Simulation summary

| formula | system | functional | remark | result |
|---|---|---|---|---|
| the intermediate in the aqueous cleavage of the Si-O bond of Si(OH)3-OB(OH)3⁻ (a cluster model of borosilicate glass) by HF | 3 further explicit waters, etchant at 1 mol/L, associative path; at this point: adduct | B3LYP-D4/C-PCM | - | Si–O(leaving group) distance 1.896 Å; Si-F bond length (entering group) 1.704 Å; angle θ between the newly formed bond and the bond to the leaving group (LG) 177 ° |
| amorphous InGaZnO4 of low density (5.53 g/cm³) | O atom (bonded to 2 In and 1 Ga; 3.21 Å from the defect) at an O vacancy (charge +2; the missing O was bonded to 2 In and 1 Ga; nearest metals In at 2.4 Å, In at 2.5 Å, Ga at 2.9 Å, Ga at 3.0 Å and Zn at 3.1 Å) | HSE06 on r2SCAN geometries | such values missed their lab check; a learned potential made the glass | ¹⁷O quadrupolar coupling constant C_Q 5.65 MHz |
| dissociative electron attachment to gas-phase Mg(O₂CH) giving O₂CH⁻ and Mg | - | B2GP-PLYP-D3(BJ)//ωB97X-D3(BJ) | not checked against measurements | thermochemical reaction threshold ΔE(0 K) 0.27 eV |
| Al at the Mo(110)/α-quartz SiO₂(0001) coincidence interface with O-terminated SiO₂ | areal solute density 1/1.19 nm⁻², commensurate 17:6 surface cells, θ = 4.7°, ε(SiO₂) = -0.9%, -4.3% | r2SCAN meta-GGA | not checked against measurements; an idealized interface, with no sites tried inside the SiO2; the partner has distorted; the conductor would break within itself first; the fracture surfaces are metastable; the bare oxygen-rich face may have a lower form | solute free-surface segregation energy, Mo fracture surface vs bulk Mo substitutional site (negative if favourable) -0.94 eV |